First-principles data

WHf3S5Se3 (Pm); optB88-vdW; formation energy: -1.28 eV/atom
TiSSe (R3m); DFT (LDA) (remark: doubtful); density of states within about 0.2 eV of the Fermi level: 0.290 states/eV per atom
zinc-blende AlP; HSE06@PBE; calculated band gap: 2.30 eV [experiment: band gap = 2.42 eV (zincblende, 300 K, indirect)]
(10-10) MoTiN2 surface (P-3m1), slab thickness = 4.9 Å; DFT-PBEsol; surface energy: 2.13 J/m2
eta2-CuAl, zinc-on-copper substitution (ZnCu) (site 2 of 3), dopant: Zn, 20%; DFT-PBEsol; density of states within about 0.4 eV of the Fermi level: 0.236 states/eV per atom
Ta2LuLaO8 (P2); BLYP; electron effective mass: 2.43 m_e
Ir2P, (111) film, about 10 Å thick, with cobalt in place of the outermost iridium; DFT-PBE; magnetic moment: 0.24 μB/atom
SnC (P6_3mc), boron-on-carbon substitution (BC) (site 2 of 2), dopant: B, 6.25%; DFT-PBEsol; lattice constant a: 3.561 Å; lattice constant c: 11.70 Å; mean distance from the doped site to its 4 nearest neighbours: 2.203 Å; change in volume per atom: 0.850 %
InBP2 (P-4m2); HSE06@PBE; calculated widest gap near the Fermi level: 0.775 eV; calculated gap between filled and empty levels: 0.775 eV
(010) Al2GaSb3 surface (Imm2), slab thickness = 6.6 Å; MACE-MPA-0 (machine-learned potential); surface energy: 0.50 J/m2
(100) Nb2GeSe surface (Imm2), slab thickness = 6.9 Å; DFT-PBE; work function: 4.35 eV
WV3O8 (Pmm2), N substituting for O (site 5 of 6), 12.5% N; DFT-r2SCAN; lattice constant a: 3.902 Å; lattice constant b: 6.123 Å; lattice constant c: 8.295 Å; mean distance from the doped site to its 3 nearest neighbours: 1.909 Å; change in volume per atom: -1.336 %
InGdN2 (R-3m); PET-OMat-S (machine-learned potential); lowest optical phonon at the zone centre (negative if imaginary): 88.19 cm⁻¹
(010) MnP-type NiGe surface, slab thickness = 3.5 Å; DFT-PBE; surface energy: 1.16 J/m2
ordered CuGa0.5Al0.5O2 (P-3m1); DFT-PBEsol; shear modulus (Hill average): 70.60 GPa; Young's modulus (Hill average): 186.6 GPa; elastic constant C11: 267.9 GPa; elastic constant C12: 82.59 GPa; elastic constant C13: 102.6 GPa
ordered FeGe0.5Si0.5 (P-6m2); DFT (LDA) (remark: doubtful: it includes the strain energy of another functional's geometry); formation energy: -0.26 eV/atom
MoWCSi (Pmm2), +0.5% biaxial strain in the (100) plane, indexed on the ordered cell; WC; density of states within about 0.4 eV of the Fermi level: 0.488 states/eV per atom
CoPdAs (Pnma), (001) surface, 10.4 Å film; DFT-PBEsol; work function: 4.75 eV
BVO4 (I-4); DFT-PBEsol; lattice constant a: 4.973 Å; lattice constant c: 7.246 Å
Ba2OI2 (Ibam), Se substituting for I, 25% Se; DFT-PBE; net spin moment of the cell: 1 μB; largest spin moment on one atom: 0.418 μB
(010) SnInAg surface (Cm), slab thickness = 10.6 Å; PET-OMat-S (machine-learned potential); surface energy: 0.41 J/m2
Cd2SSe (P4/mmm), (110) surface, 5.5 Å film; DFT-PBEsol; mean distance to the nearest neighbour: 2.650 Å; distance between the film's outermost nuclei: 3.245 Å; shortest distance between two atoms: 2.568 Å
ordered W0.5Mo0.5O3 (Pm); rev-vdW-DF2; mean spacing of the layers: 7.089 Å
Si2GeN4 (P1), Ga substituting for Ge (site 2 of 4), 1 in 4; MACE-MPA-0 (machine-learned potential); substitution energy: 0.32 eV